We ran r2SCAN on Au1 Ca1 Sn1 Y1 (F$\bar{4}$3m) and found that its σ$_{abs}$/V for a small spherical nanoparticle in water at λ = 400–700 nm is 17 μm²/μm³ and its σ$_{abs}$/V for a small spherical nanoparticle in water at λ = 700–1350 nm is 7.1 μm²/μm³.
When Ca2Cu5Al5 (Pmmm) is calculated with r2SCAN, the σ$_{abs}$/V for a small spherical nanoparticle in water at λ = 400–700 nm is 17 μm²/μm³ and the σ$_{abs}$/V for a small spherical nanoparticle in water at λ = 700–1350 nm is 6.9 μm²/μm³.
When Ag4 Au1 Zn4 (I4/mmm) is calculated with r2SCAN, the σ$_{abs}$/V for a small spherical nanoparticle in water at λ = 400–700 nm is 17 μm²/μm³ and the σ$_{abs}$/V for a small spherical nanoparticle in water at λ = 700–1350 nm is 1.5 μm²/μm³.
When Ag2 Br5 Se1 (Cmcm) is calculated with r²SCAN+rVV10, the σ$_{abs}$/V for a small spherical nanoparticle in water at λ = 400–700 nm is 13 μm²/μm³ and the σ$_{abs}$/V for a small spherical nanoparticle in water at λ = 700–1350 nm is 14 μm²/μm³.
We ran r2SCAN on B3 Sn1 Ta4 (P6$_3$/mmc) and found that its σ$_{abs}$/V for a small spherical nanoparticle in water at λ = 400–700 nm is 11 μm²/μm³ and its σ$_{abs}$/V for a small spherical nanoparticle in water at λ = 700–1350 nm is 5.1 μm²/μm³.
When Ga2 V1 Zr6 (P$\bar{6}$2m) is calculated with r2SCAN, the σ$_{abs}$/V for a small spherical nanoparticle in water at λ = 400–700 nm is 14 μm²/μm³ and the σ$_{abs}$/V for a small spherical nanoparticle in water at λ = 700–1350 nm is 4.3 μm²/μm³.
We ran r²SCAN+rVV10 on Rh2AsTe (P4mm) and found that its σ$_{abs}$/V for a small spherical nanoparticle in water at λ = 400–700 nm is 11 μm²/μm³ and its σ$_{abs}$/V for a small spherical nanoparticle in water at λ = 700–1350 nm is 5.6 μm²/μm³.
We ran r2SCAN on Al1 Rh2 Zr2 (Immm) and found that its σ$_{abs}$/V for a small spherical nanoparticle in water at λ = 400–700 nm is 14 μm²/μm³ and its σ$_{abs}$/V for a small spherical nanoparticle in water at λ = 700–1350 nm is 5.2 μm²/μm³.
When La2 Rh1 Te1 (P2$_1$/m) is calculated with r²SCAN+rVV10, the σ$_{abs}$/V for a small spherical nanoparticle in water at λ = 400–700 nm is 11 μm²/μm³ and the σ$_{abs}$/V for a small spherical nanoparticle in water at λ = 700–1350 nm is 6.4 μm²/μm³.
When Mo1 Ta7 (C2/m) is calculated with r2SCAN, the σ$_{abs}$/V for a small spherical nanoparticle in water at λ = 400–700 nm is 15 μm²/μm³ and the σ$_{abs}$/V for a small spherical nanoparticle in water at λ = 700–1350 nm is 5.0 μm²/μm³.
When Nb5 Rh1 (Cmmm) is calculated with r2SCAN, the σ$_{abs}$/V for a small spherical nanoparticle in water at λ = 400–700 nm is 12 μm²/μm³ and the σ$_{abs}$/V for a small spherical nanoparticle in water at λ = 700–1350 nm is 2.6 μm²/μm³.
When Ca1 Mg2 Ni1 Sr1 (P4/mmm) is calculated with r2SCAN, the σ$_{abs}$/V for a small spherical nanoparticle in water at λ = 400–700 nm is 27 μm²/μm³ and the σ$_{abs}$/V for a small spherical nanoparticle in water at λ = 700–1350 nm is 10 μm²/μm³.
When S1 Sn3 Te2 (C2/c) is calculated with r²SCAN+rVV10, the σ$_{abs}$/V for a small spherical nanoparticle in water at λ = 400–700 nm is 8.6 μm²/μm³ and the σ$_{abs}$/V for a small spherical nanoparticle in water at λ = 700–1350 nm is 2.0 μm²/μm³.
We ran r²SCAN+rVV10 on La2 Ni2 Te1 (P$\bar{6}$m2) and found that its σ$_{abs}$/V for a small spherical nanoparticle in water at λ = 400–700 nm is 14 μm²/μm³ and its σ$_{abs}$/V for a small spherical nanoparticle in water at λ = 700–1350 nm is 4.8 μm²/μm³.
When Mg4Pt2GeSi (P-6m2) is calculated with r2SCAN, the σ$_{abs}$/V for a small spherical nanoparticle in water at λ = 400–700 nm is 14 μm²/μm³ and the σ$_{abs}$/V for a small spherical nanoparticle in water at λ = 700–1350 nm is 4.9 μm²/μm³.
When Sc3PtC (Pm-3m) is calculated with r2SCAN, the σ$_{abs}$/V for a small spherical nanoparticle in water at λ = 400–700 nm is 15 μm²/μm³ and the σ$_{abs}$/V for a small spherical nanoparticle in water at λ = 700–1350 nm is 7.7 μm²/μm³.